First-principles data

RPBE ΔSCF on r2SCAN+rVV10 geometries run on bare Mo(110) surface, surface Mo atom (bonded to 10 Mo, and to C of the adsorbate; level with the adsorbate-free surface's top heavy atom; one of 3 alike) beside reacted AlMe2(OiPr) (split into C4H10AlO (on Mo) and CH3 (on Mo)), surface concentration Γ = 0.89 nm⁻² (remark: its lab check passed, but had no case like this; other products may be lower) finished: core-level Mo 3d5/2 binding energy (from the Fermi level, calibrated to one measured line) = 227.73 eV, core-level Mo 3d5/2 binding-energy shift (relative to the substrate's own line) = -0.16 eV
PBEsol ΔSCF on r2SCAN+rVV10 geometries run on (111) surface of TiN with a full oxygen overlayer where the next nitrogen layer would lie and hydrogen on every third oxygen atom, Mo atom (bonded to 6 F, and to Ti of the surface) of intact adsorbed MoF6, surface concentration Γ = 1.08 nm⁻² (remark: its lab check passed, but had no case like this; an idealized termination; may be in another magnetic state; its calibration, in a metal, may not carry over; a bond of the surface opens; less sure for a transition metal in a compound) finished: core-level Mo 3d5/2 binding energy (from the Fermi level, calibrated to one measured line) = 229.60 eV
r2SCAN ΔSCF on r2SCAN+rVV10 geometries run on Ru(0001) with 1 ML of H in fcc sites, Mo atom (in C8H25MoN4; bonded to 4 N, and to Ru of the surface) of reacted Mo(NMe2)4 (turned into C8H25MoN4 (with H from the slab, on Ru)), surface concentration Γ = 0.99 nm⁻² (remark: its lab check passed, but had no case like this; its calibration, in a metal, may not carry over; other products may be lower; less sure for a transition metal in a compound) finished: core-level Mo 3d5/2 binding energy (from the Fermi level, calibrated to one measured line) = 229.36 eV
r2SCAN ΔSCF on r2SCAN+rVV10 geometries run on pristine CoSi2(111) terminated by a complete Si–Co–Si triple layer, Mo atom (bonded to 2 O and 2 Cl, and to 3 Co and 2 Si of the surface) of intact adsorbed MoO2Cl2, surface concentration Γ = 0.91 nm⁻² (remark: its lab check passed, but had no case like this; partly dissociated, with a bond stretched by over 18%; its calibration, in a metal, may not carry over; less sure for a transition metal in a compound) finished: core-level Mo 3d5/2 binding energy (from the Fermi level, calibrated to one measured line) = 228.58 eV